Computed values

Calculations on NH4Zn(NH3)PO4 [P21/c] with r2SCAN+rVV10 yield an average QTAIM atomic volume of Zn of 11.2 Å³, an average QTAIM atomic volume of P of 2.8 Å³, an average QTAIM atomic volume of O of 16.2 Å³, an average QTAIM atomic volume of N of 15.5 Å³ and an average QTAIM atomic volume of H of 2.7 Å³. With DFT (r2SCAN), we obtain for Zn12Al17 [I-43m] an average QTAIM atomic volume of Zn of 17.1 Å³ and an average QTAIM atomic volume of Al of 14.4 Å³. Calculations on Rb2Hf6O13 [C2/m] with DFT (r2SCAN) yield an average QTAIM atomic volume of Rb of 25.7 Å³, an average QTAIM atomic volume of Hf of 10.5 Å³ and an average QTAIM atomic volume of O of 15.8 Å³. Calculations on LaNi3Ga [Imma] with DFT (r2SCAN) yield an average QTAIM atomic volume of La of 22.0 Å³, an average QTAIM atomic volume of Ni of 15.2 Å³ and an average QTAIM atomic volume of Ga of 16.6 Å³. Calculations on La5Mg [R32] with DFT (r2SCAN) yield an average QTAIM atomic volume of La of 36.1 Å³ and an average QTAIM atomic volume of Mg of 28.5 Å³. Calculations on C40H26Br2 [C2] with r2SCAN+rVV10 yield an average QTAIM atomic volume of C of 10.8 Å³, an average QTAIM atomic volume of H of 6.8 Å³ and an average QTAIM atomic volume of Br of 35.6 Å³. Calculations on CuMg2Ta2O8 [C2/c] with r2SCAN+U yield an average QTAIM atomic volume of Cu of 9.2 Å³, an average QTAIM atomic volume of Mg of 4.7 Å³, an average QTAIM atomic volume of Ta of 9.3 Å³ and an average QTAIM atomic volume of O of 13.4 Å³. With DFT (r2SCAN), we obtain for LiYbW2O8 [P2/c] an average QTAIM atomic volume of Li of 3.4 Å³, an average QTAIM atomic volume of Yb of 12.2 Å³, an average QTAIM atomic volume of W of 9.0 Å³ and an average QTAIM atomic volume of O of 13.7 Å³. Calculations on In14GaBi [P4/mmm] with DFT (r2SCAN) yield an average QTAIM atomic volume of In of 26.2 Å³, an average QTAIM atomic volume of Ga of 23.5 Å³ and an average QTAIM atomic volume of Bi of 31.3 Å³. Calculations on C2H7K2NO13V2 [P-1] with r2SCAN+U+rVV10 yield an average QTAIM atomic volume of K of 19.9 Å³, an average QTAIM atomic volume of V of 6.5 Å³, an average QTAIM atomic volume of C of 6.3 Å³, an average QTAIM atomic volume of O of 14.5 Å³, an average QTAIM atomic volume of N of 12.4 Å³ and an average QTAIM atomic volume of H of 3.2 Å³. With DFT (r2SCAN), we obtain for Sr3Al8 [Immm] an average QTAIM atomic volume of Sr of 20.4 Å³ and an average QTAIM atomic volume of Al of 26.7 Å³. With DFT (r2SCAN), we obtain for CrRu3Ir12 [P4/mmm] an average QTAIM atomic volume of Cr of 8.8 Å³, an average QTAIM atomic volume of Ru of 12.5 Å³ and an average QTAIM atomic volume of Ir of 14.8 Å³. With DFT (r2SCAN), we obtain for SrScGa [P4/nmm] an average QTAIM atomic volume of Sr of 23.9 Å³, an average QTAIM atomic volume of Sc of 14.4 Å³ and an average QTAIM atomic volume of Ga of 47.7 Å³. With r2SCAN+rVV10, we obtain for C6H4N2O7U [P212121] an average QTAIM atomic volume of U of 14.8 Å³, an average QTAIM atomic volume of C of 7.4 Å³, an average QTAIM atomic volume of O of 17.0 Å³, an average QTAIM atomic volume of N of 13.4 Å³ and an average QTAIM atomic volume of H of 3.5 Å³. With r2SCAN+rVV10, we obtain for Rb3CeSc2Se6 [C2/m] an average QTAIM atomic volume of Rb of 27.9 Å³, an average QTAIM atomic volume of Ce of 21.1 Å³, an average QTAIM atomic volume of Sc of 11.2 Å³ and an average QTAIM atomic volume of Se of 36.9 Å³. With DFT (r2SCAN), we obtain for SrIr2GaGe [P4/nmm] an average QTAIM atomic volume of Sr of 16.9 Å³, an average QTAIM atomic volume of Ir of 23.7 Å³, an average QTAIM atomic volume of Ga of 14.2 Å³ and an average QTAIM atomic volume of Ge of 15.2 Å³. Calculations on Ca3TeO6 [P21/c] with DFT (r2SCAN) yield an average QTAIM atomic volume of Ca of 11.7 Å³, an average QTAIM atomic volume of Te of 8.3 Å³ and an average QTAIM atomic volume of O of 14.4 Å³. Calculations on Cu2GaAlSe4 [I-4] with DFT (r2SCAN) yield an average QTAIM atomic volume of Cu of 15.2 Å³, an average QTAIM atomic volume of Ga of 14.6 Å³, an average QTAIM atomic volume of Al of 6.5 Å³ and an average QTAIM atomic volume of Se of 30.5 Å³. With r2SCAN+rVV10, we obtain for Rb2BiNpSe4 [P2/m] an average QTAIM atomic volume of Rb of 28.6 Å³, an average QTAIM atomic volume of Bi of 24.3 Å³, an average QTAIM atomic volume of Np of 22.6 Å³ and an average QTAIM atomic volume of Se of 37.8 Å³. Calculations on NbFeGe [Amm2] with DFT (r2SCAN) yield an average QTAIM atomic volume of Nb of 14.5 Å³, an average QTAIM atomic volume of Fe of 12.6 Å³ and an average QTAIM atomic volume of Ge of 16.9 Å³. With r2SCAN+U, we obtain for PaPu2F12 [C2/m] an average QTAIM atomic volume of Pa of 13.7 Å³, an average QTAIM atomic volume of Pu of 16.6 Å³ and an average QTAIM atomic volume of F of 14.6 Å³. Calculations on ScHf5P6 [C2/m] with DFT (r2SCAN) yield an average QTAIM atomic volume of Sc of 10.3 Å³, an average QTAIM atomic volume of Hf of 13.2 Å³ and an average QTAIM atomic volume of P of 23.1 Å³. With r2SCAN+rVV10, we obtain for Bi2O2(TeO3) [Aem2] an average QTAIM atomic volume of Bi of 18.6 Å³, an average QTAIM atomic volume of Te of 19.8 Å³ and an average QTAIM atomic volume of O of 14.7 Å³. With r2SCAN+U+rVV10, we obtain for Cs3TlMn2Cl8 [P-3m1] an average QTAIM atomic volume of Cs of 41.4 Å³, an average QTAIM atomic volume of Tl of 28.9 Å³, an average QTAIM atomic volume of Mn of 14.2 Å³ and an average QTAIM atomic volume of Cl of 36.9 Å³. With r2SCAN+U, we obtain for Sr2YFe2AlO7 [Ima2] an average QTAIM atomic volume of Sr of 16.7 Å³, an average QTAIM atomic volume of Y of 12.6 Å³, an average QTAIM atomic volume of Fe of 10.6 Å³, an average QTAIM atomic volume of Al of 3.6 Å³ and an average QTAIM atomic volume of O of 14.8 Å³. Calculations on YPuO2Te [I4mm] with DFT (r2SCAN) yield an average QTAIM atomic volume of Y of 14.1 Å³, an average QTAIM atomic volume of Pu of 19.6 Å³, an average QTAIM atomic volume of O of 12.9 Å³ and an average QTAIM atomic volume of Te of 39.9 Å³. With DFT (r2SCAN), we obtain for Ca4SiBi [C2/c] an average QTAIM atomic volume of Ca of 21.0 Å³, an average QTAIM atomic volume of Si of 44.7 Å³ and an average QTAIM atomic volume of Bi of 63.0 Å³. Calculations on Ni3Fe2Ti(PO4)6 [R3] with r2SCAN+U yield an average QTAIM atomic volume of Ni of 8.3 Å³, an average QTAIM atomic volume of Fe of 8.3 Å³, an average QTAIM atomic volume of Ti of 6.8 Å³, an average QTAIM atomic volume of P of 2.8 Å³ and an average QTAIM atomic volume of O of 14.8 Å³. Calculations on Ag2Au4Zn3 [C2/m] with DFT (r2SCAN) yield an average QTAIM atomic volume of Ag of 16.1 Å³, an average QTAIM atomic volume of Au of 19.5 Å³ and an average QTAIM atomic volume of Zn of 12.0 Å³. Calculations on K2TcF6 [P-3m1] with DFT (r2SCAN) yield an average QTAIM atomic volume of K of 18.4 Å³, an average QTAIM atomic volume of Tc of 10.4 Å³ and an average QTAIM atomic volume of F of 14.3 Å³. With DFT (r2SCAN), we obtain for Ag3As [I4/mmm] an average QTAIM atomic volume of Ag of 17.1 Å³ and an average QTAIM atomic volume of As of 20.0 Å³. Calculations on BiO(NO3) [Aem2] with r2SCAN+rVV10 yield an average QTAIM atomic volume of Bi of 18.2 Å³, an average QTAIM atomic volume of N of 5.5 Å³ and an average QTAIM atomic volume of O of 13.7 Å³.